With harmonic transition-state theory on optB88-vdW//rev-vdW-DF2, we obtain for the reaction Si3H8* + Cl* → SiH3SiH2SiH2* + HCl* on Si-terminated tetragonal WSi2(112) precovered with 8.0 Cl per nm² (1.24 nm² cell) (remark: the same calculation in rev-vdW-DF2 missed its lab check on clean surfaces' barriers; the surface itself rearranges; the layer rearranges into a lower form than its reference; the layer has a lower arrangement that the search missed; the barrier may be too high, as the path starts above the reactants' lowest state; the layer rearranges into a higher form than its reference, and a lower one may exist; may include a further rebuilding of the surface) a log10 of the forward rate constant in s⁻¹ (200 °C, per site at unit coverages) of -9.9, a log10 of the forward rate constant in s⁻¹ (300 °C, per site at unit coverages) of -6.2, a log10 of the forward rate constant in s⁻¹ (400 °C, per site at unit coverages) of -3.5 and a log10 of the backward rate constant in s⁻¹ (300 °C, per site at unit coverages) of 2.2.
Calculations on the reaction Si-H + HCl → Si-Cl + H2 of one molecule with one Si-H bond in amorphous hydrogenated silicon-rich nitride (SiN:H) with 13 atomic percent hydrogen (simulation cell Si52N56H16) (for one typical 1.49 Å Si–H bond, with the attacked Si bonded to 1 H, 1 N and 2 Si, and the leaving H to 1 Si) with r2SCAN+rVV10 (remark: this method missed its lab check on reaction energies; the glass is a bond-switching model) yield a reaction energy (from the free gas and the empty glass, with the by-product removed to the gas, negative if favourable) of -0.25 eV.
With r2SCAN with semicore states, we obtain for a Ga atom (bonded to 5 O at 1.86 to 2.07 Å) in indium gallium oxide (amorphous, 1 In per 2 Ga) (pristine, quenched model 4) (remark: such values missed their lab check; a learned potential made the glass; the sign means little, as η is near 1) a quadrupole coupling C_Q of ⁷¹Ga of -28.6 MHz.
With PBE0-D3(BJ)/SMD//B3LYP-D4, we obtain for hydrolytic cleavage of the tungsten–oxygen bond of the WO3 model compound WO2(OH)-OWO2OH by H3O⁺ in aqueous acid (1 M etchant, +3 explicit H2O, hydrolytic cleavage) (remark: this method missed its lab check; includes the metal's uptake of water; the metal may hold too few waters; forms with a further bridge, which can be much lower, were left out) a Gibbs energy of the reactant complex relative to the separated reactants (25 °C) of 2.0 kJ/mol and a Gibbs energy of the transition state relative to the separated reactants (W-O breaks, 25 °C) of 37.1 kJ/mol.
With HISS, we obtain for (V_S + Cl) near the interface of monolayer WS2 with an overlying amorphous HfO2 film (1.5 Å inside the WS2 monolayer, measured from interface 1) (remark: one site in one model; includes a wider rearrangement of the stack; not checked against measurements) a binding energy (positive if bound) relative to a free Cl atom (charge 0 before and after) of 2.78 eV.
Calculations on WF6/InAs(110), clean surface (molecular adsorption, coverage 0.64 nm⁻²) with ωB97M-V//r2SCAN+rVV10 (remark: the same calculation in r2SCAN+rVV10 missed its lab check) yield an adsorption energy (negative if bound) of -0.61 eV.
With LAK on r2SCAN geometries, we obtain for an O atom (bonded to 3 Ga and 1 Zn at 1.92 to 2.25 Å) in gallium zinc oxide (amorphous, 5 Ga per 1 Zn) (pristine, quenched model 4) (remark: such values missed their lab check; a learned potential made the glass) a quadrupole coupling C_Q of ¹⁷O of -2.51 MHz.
With r²SCAN, we obtain for Li-Si co-doped h-BN-like AlN (2.08% Li, 4.17% Si of cation sites), constrained to be planar (fully relaxed, single Al45Si2LiN48 SQS) (remark: not checked against measurements) a lattice constant a of 3.287 Å and a lattice constant c of 4.137 Å.
With r2SCAN on r2SCAN+rVV10 geometries, we obtain for one triplet O2 molecule in HfO2 (amorphous) (remark: not checked against measurements; a learned potential made the glass; the search can miss sites where the gas takes an electron or reacts; for the intact gas, which may also react with the glass; may be too low, as a cell with no path isn't counted; in some cells the gas only turns or shifts at the saddle, or the gas is partly an ion, which semilocal DFT favours, or some of the gas's spin passes to the glass, or a lower path may be missing, or the top is approximate, as no saddle converged) a barrier to permeation (highest point of the easiest path through the glass, relative to the free gas, median over 4 cells) of 3.87 eV and a barrier to diffusion (highest point of the easiest path through the glass, relative to the lowest site, median over 4 cells) of 2.47 eV.
Calculations on F_{O}-Y_{Al} in α-Al2O3 (charge 0, spin 1/2, about C1 symmetry, nucleus: O with 3 Al at 1.77 to 1.91 Å and 1 Y at 2.22 Å, 2.22 Å from the atom with the most spin) with HSE (remark: this charge is never the stable one) yield an isotropic ¹⁷O hyperfine coupling a of -56.9 MHz, an axial ¹⁷O hyperfine coupling b (A∥ = a + 2b) of -7.91 MHz, a quadrupole coupling eQVzz/h of ¹⁷O of 2.70 MHz, a field-gradient asymmetry η of 0.21, a net spin on the atom (in its Voronoi cell) of 0.069 electrons and a net s spin on the atom (in its PAW sphere) of 0.006 electrons.
Calculations on an O atom (bonded to 1 In and 3 Zn; 3.17 Å from the defect) at an O vacancy holding one H (charge -1; as H on metal; the missing O was bonded to 4 Zn; nearest metals Zn at 1.9 Å, Zn at 1.9 Å, Zn at 2.0 Å, Zn at 2.5 Å and In at 3.0 Å) in indium zinc oxide (amorphous, 1 In per 5 Zn) with r²SCAN (remark: not checked against measurements; a learned potential made the glass; it may ionize in a larger cell; metals trap two of the electrons, and in HSE06 such forms are almost never as stable as charge +1; without the cell's charged background, about 0.2 eV higher per unit of positive charge; with the core hole its sign may differ) yield an initial-state O 1s binding-energy shift (relative to its element's mean in the defect-free film) of 0.26 eV and an initial-state O 1s binding-energy shift (relative to the same atom without the defect) of 0.02 eV.
Calculations on the reaction Ir(EtCp)(chd)* → Ir(cyclo[C(CHCH3)CHCHCHCH])(chd)* + H* on Ir(111) precovered with 5.6 NH per nm² (1.61 nm² cell, chd: 1,3-cyclohexadiene) with harmonic transition-state theory on r2SCAN+rVV10//rev-vdW-DF2 (remark: the same calculation in rev-vdW-DF2 missed its lab check on clean surfaces' barriers; the barrier may be too high, as the path starts above the reactants' lowest state; counts from the reactant's rearranged layer; the top may be too high, as its layer is in a higher form than the reactant's; the search may have missed a lower arrangement of the layer; may be too fast, as any rise to the separated fragments isn't counted) yield a log10 of the reaction probability per collision from the gas (300 °C, if the layer doesn't block it) of -6.8.
Calculations on interstitially incorporated Au in amorphous HfSiO4 (charge -1 e, most stable site in each amorphous cell, cell-averaged) with r²SCAN (remark: this method missed its lab check; a learned potential made the glass) yield a distance from Au to its nearest atom of 2.66 Å.
Calculations on Rh migration by the vacancy mechanism in RhAl (Pm-3m) (self-diffusion) with RPBE on r2SCAN geometries (remark: not checked against measurements; activation energies built on it missed their lab check) yield a migration barrier (in all three dimensions) of 3.17 eV.
With HSE06-D3(BJ)//r2SCAN+rVV10, we obtain for the reaction O-H* + Si2Cl6 → O-Si(SiCl3)Cl2* + HCl (first ligand exchange; SiCl3 = trichlorosilyl) on Si0.5Ge0.5(100), with OH on each dimer's Si and H on its Ge, on alternate sides of the row (1.22 nm² cell) (remark: not checked against measurements; one random arrangement of the alloy) an adsorption energy before reaction (negative if bound) of -0.71 eV, a reaction energy (from the separated reactants to the separated products) of -0.78 eV, a reaction energy (from the separated reactants to the separated products, at the best site found) of -0.86 eV, a reaction energy (from the separated reactants to the adsorbed products, before desorption) of -1.06 eV and a desorption energy of the gaseous product of 0.28 eV.
Calculations on an O atom (bonded to 2 In and 1 Ga; 3.11 Å from the defect) at interstitial H (charge -1; as a hydroxyl; nearest metals In at 2.6 Å, Ga at 2.7 Å, In at 2.8 Å, Ga at 2.8 Å and In at 2.8 Å) in amorphous In-Ga-Zn oxide (In:Ga:Zn = 2:2:1) with r²SCAN (remark: such values missed their lab check; a learned potential made the glass; metals trap two of the electrons, and in HSE06 such forms are almost never as stable as charge +1; includes a lasting rearrangement of the glass) yield a quadrupole coupling C_Q of ¹⁷O of 4.58 MHz and a field-gradient asymmetry η of 0.72.
With optB88-vdW//rev-vdW-DF2, we obtain for HCOOH* → COOH* + H*, Ru(0001), 1.9 chd nm⁻² precoverage (1.59 nm² cell, chd: 1,3-cyclohexadiene) (remark: not checked against measurements) a reaction energy (each species adsorbed separately) of -0.56 eV.
With LAK on r2SCAN geometries, we obtain for an In atom (bonded to 5 O; 3.76 Å from the defect) at an O vacancy holding one H (charge -1; as H on metal; the missing O was bonded to 4 In; nearest metals In at 1.9 Å, In at 2.0 Å, In at 2.3 Å, In at 2.9 Å and Zn at 3.7 Å) in indium zinc oxide (amorphous, 5 In per 1 Zn) (remark: such values missed their lab check, which had only other elements; a learned potential made the glass; it may ionize in a larger cell; metals trap two of the electrons, and in HSE06 such forms are almost never as stable as charge +1) a quadrupole coupling C_Q of ¹¹⁵In of 232 MHz.
Calculations on a Zn atom (bonded to 4 O; 3.75 Å from the defect) at an O vacancy (charge 0; the missing O was bonded to 4 Zn; nearest metals Zn at 1.3 Å, Zn at 1.7 Å, Zn at 1.8 Å, Zn at 2.9 Å and Zn at 3.5 Å) in gallium zinc oxide (amorphous, 1 Ga per 5 Zn) with HSE06 on r2SCAN geometries (remark: such values missed their lab check; a learned potential made the glass; the sign means little, as η is near 1) yield a quadrupole coupling C_Q of ⁶⁷Zn of 20.6 MHz.
Calculations on an O atom (bonded to 2 Ga and 2 Zn at 1.92 to 2.11 Å) in amorphous Ga-Zn oxide (Ga:Zn = 1:1) (defect-free, quenched sample 6) with LAK on r2SCAN geometries (remark: such values missed their lab check; a learned potential made the glass) yield a quadrupole coupling C_Q of ¹⁷O of 1.92 MHz.
With RPBE//rev-vdW-DF2, we obtain for loss of one Br atom from adsorbed SiBr4 to the surface, forming SiBr3* and Br*, on Si-terminated Mo5Si3(110) (remark: not checked against measurements) a reaction energy (each species adsorbed separately) of -0.79 eV.
With LAK on r2SCAN geometries, we obtain for an O atom (bonded to 4 In; to 3 In without the defect; 3.63 Å from the defect) at interstitial H (charge -1; as H on metal; nearest metals Ga at 1.6 Å, In at 2.4 Å, In at 3.1 Å, In at 3.3 Å and Ga at 3.6 Å) in amorphous In-Ga oxide (In:Ga = 3:1) (remark: such values missed their lab check; a learned potential made the glass; usually not the lowest form at this charge; includes a lasting rearrangement of the glass) a quadrupole coupling C_Q of ¹⁷O of 2.63 MHz.
With r²SCAN, we obtain for the recoil ejection of Cl from the surface of HCl-modified H-Si(110) (originally one H on each top Si, 3.2 HCl/nm² added) (PKA: outermost Cl with 1 Cl–Si bond to the surface, direction: outward normal, cell: 1.25 nm², temperature: 0 K) a length of its Cl-Si bond to the surface (before the kick) of 2.05 Å and a Bader charge of the kicked Cl (before the kick) of -0.74 e.
Calculations on O_i defect in amorphous In-Ga oxide, cation ratio In:Ga = 2:1 (averaged over sites, E_F = CBM, ½O2 reference) with HSE (remark: a learned potential made the glass; not checked against measurements, and a related check on crystals missed) yield a formation energy (charge -2) of -0.62 eV.
Calculations on beryllium diffusing by the vacancy mechanism in OsAl (Pm-3m, cubic) (substitutional on the Os site, paired with an Os vacancy, chemical potentials limited by the elemental phases or spontaneous vacancy formation, competing compounds neglected) with PBEsol on r2SCAN geometries (remark: the same calculation in r2SCAN missed its lab check; an upper bound; diffusion in real samples may be far faster) yield an activation energy of diffusion with equilibrium vacancies (Os-rich) of 4.02 eV and an activation energy of diffusion with equilibrium vacancies (Al-rich) of 3.32 eV.
Calculations on the gas-phase ligand-exchange TS for TiH3I + SiH4 → TiH4 + SiH3I (along the singlet reaction coordinate) with ωB97X-D3(BJ) yield a Si-I distance (forming bond) of 2.62 Å and a Si-I Mayer bond order (forming bond) of 0.73.
With optB86b-vdW on r2SCAN geometries, we obtain for diffusion of interstitial sodium in Nb2N (P-31m, trigonal) (remark: not checked against measurements) a migration barrier (within the (001) plane) of 0.60 eV, a migration barrier (in all three dimensions) of 1.24 eV and a solution energy at the highest saddle (against bulk Na) of 8.10 eV.
Calculations on a Si vacancy near the interface of SiO2 on the (11-20) face of 4H-SiC (5.3 Å inside the 4H-SiC as measured from interface 1, site with 4 bonds to C) with HISS (remark: one site in one model; shallow levels aren't counted; the defect moves or rebonds away from this site) yield a stable charge with the Fermi level at the VBM of 4H-SiC of 2 e and a stable charge with the Fermi level at the CBM of 4H-SiC of -3 e.
With rev-vdW-DF2, we obtain for the dissociation of adsorbed Al(CH3)2Cl into adsorbed Al(CH3)Cl and CH3 on the Al/Ni-terminated NiAl(110) surface bearing 3.7 cyclopentadienyl (Cp) per nm² (surface cell area 1.64 nm²) a Al-C distance in the transition state (breaking bond) of 2.64 Å, a magnitude of the transition state's imaginary frequency (rigid slab) of 94 cm-1, a net Bader charge on the adsorbate in the transition state of -0.19 e and a zero-point correction to the forward barrier of 0.01 eV.
With ωB97M-V//r2SCAN+rVV10, we obtain for adsorption structure of TaCl5 on bare, non-hydroxylated β-Si3N4(0001) (molecular adsorption, coverage 0.67 nm⁻²) (remark: not checked against measurements; partly dissociated, with a bond stretched by over 18%; the surface is metastable, as it has a lower form) an adsorption energy (negative if bound) of -4.68 eV.
With r2SCAN+rVV10, we obtain for the band of the rock of SH2 bonded to Zn (mixed with the wag of SH2 bonded to Zn; 2 modes per cell) at the reacting site after the step S-H* + SiMe3(NMe2) → S-SiMe3* + HNMe2 on ZB ZnS(110) at a coverage of 1 H2S per top-layer Zn (2/3 as H2S*, 1/3 as SH* + H*) (cell area 1.2 nm²) (remark: the product may have lower forms) a harmonic wavenumber (intensity-weighted mean) of 627 cm-1 and a harmonic wavenumber with D in place of H of 448 cm-1.
Calculations on an O atom (neighbours Ga at 1.89 Å (which has 4 O), Ga at 1.95 Å (5 O), Ga at 2.13 Å (5 O), In at 2.64 Å (6 O); 1.8 Å from the defect) at an O vacancy (charge +2; the missing O was bonded to 3 Ga; nearest metals Ga at 1.9 Å, Ga at 1.9 Å, Ga at 2.0 Å, Ga at 3.5 Å and Ga at 3.6 Å) in amorphous In-Ga oxide (In:Ga = 1:5) with LAK on r2SCAN geometries (remark: such values missed their lab check; a learned potential made the glass; the sign means little, as η is near 1) yield a quadrupole coupling C_Q of ¹⁷O of 3.95 MHz and a field-gradient asymmetry η of 0.94.